C10H6O6 (space group C2/c), at 1.5 GPa
functional: HSE06+D3
distance from H to its farthest first-shell neighbor: 1.076 Å
relative volume change: -8.398 %